Simulation summary

Crystal; Case; Theory; Remark; Deformation energy of the surface [eV]; Distortion energy of the adsorbate, E_dist,ads [eV]; Interaction energy of the deformed adsorbate and surface [eV]; E_ads,nl (nonlocal dispersion part of the adsorption energy) [eV]; ΔE_ZPE on adsorption [eV]; Highest adsorbate harmonic frequency [cm⁻¹]
AsH3 adsorbed on amorphous SiO2 with 4.1 Si-CH3 per nm²; coverage 0.69 per nm², intact; r2SCAN+rVV10; one small patch, and a learned potential made the glass; 0.00; 0.00; -0.30; -0.20; 0.03; 2220
SiH4 adsorbate on Si(111) with a complete Si–F termination layer; coverage 0.87 per nm², intact; r2SCAN+rVV10; an idealized termination; 0.01; 0.00; -0.14; -0.10; 0.03; 2244